At the level of a mean-field microkinetic model on optB88-vdW//rev-vdW-DF2 (worse than guessing on published processes), thermal ALD of Pt on Pt(111) from Pt(CH3)2(CO)2, then CH3CH2I, then H2 (doses: 10 Pa for 2 s then 100 Pa for 10 s then 100 Pa for 10 s, with 5 s purges) (remark: this model missed its lab check; the model has no sink for the precursor's carbon, so any that stays limits growth) shows a minimum temperature of the ALD window, scanned from 50 to 400 °C of 100 °C. According to a mean-field microkinetic model on optB88-vdW//rev-vdW-DF2 (worse than guessing on published processes), thermal ALD of Ni on Ni(111) from Ni(CH2CHCH2)Cp, then HCOOH (doses: 10 Pa for 2 s then 100 Pa for 10 s, with 5 s purges) (remark: this model missed its lab check; the model has no sink for the precursor's carbon, so any that stays limits growth) has a minimum temperature of the ALD window, scanned from 50 to 400 °C of 375 °C. At the level of a mean-field microkinetic model on rev-vdW-DF2 (worse than guessing on published processes), MoCl4→Si2Cl6→H2 thermal ALD of MoSi2 on Mo/Si-terminated tetragonal MoSi2 (110) (doses: 10 Pa for 2 s then 100 Pa for 10 s then 100 Pa for 10 s, with 5 s purges) (remark: this model missed its lab check; some by-products' volatility is assumed; the precursor may go on decomposing, so the real window may end far lower; a dose's limit may be the assumed depth at some temperatures) shows a minimum temperature of the ALD window, scanned from 50 to 400 °C of 125 °C and an upper temperature limit of the ALD window (scanned from 50 to 400 °C) of 400 °C.